Simulation summary

DFT (r2SCAN) predicts that diamond-structure Ge (Fd-3m) in which B replaces 1.56% of the atoms (N_B = 6.8×10²⁰ cm⁻³) (periodic neutral impurities, r2SCAN lattice of the undoped host, spin-orbit coupling neglected, conduction band minimum taken at the L point) (remark: the same calculation in HSE06 missed its lab check) has an increase in the optical gap ΔE_g,opt (undoped host, rigid bands, equal hole density) of 0.637 eV, a rigid-band optical mass of the undoped host at the same hole density of 0.287 m_e and an unscreened free-carrier plasma energy from rigid emptying of the undoped host's valence bands to the same hole concentration of 1.81 eV.